First-principles data

Compound & Symmetry & System & Functional & Volume [A^3/atom] \\
\hline
Cu2Ge4La3 & C2/m & uniaxial strain ε = -1.2% along [100] & MACE-MPA-0 (machine-learned potential) & 23 \\
CsRbPtH4 & I-4m2 & +2% uniaxial strain along [100] & PBEsol & 22 \\
BiNaS2 & Cm & - & HSE06 & 25 \\
Cu9GeHg2 & P4/mmm & - & WC & 13 \\
GeO6PbTi2 & Fm-3m & at 8 GPa & rMS-RPBEl & 12 \\
Au3In5Ni3Pd & P3m1 & - & SG4 & 19 \\
Ca2Cu3Ga & R-3m & - & HSE06 & 19 \\
Ta5W3 & R32 & - & CHGNet 0.3.0 (machine-learned potential) & 18 \\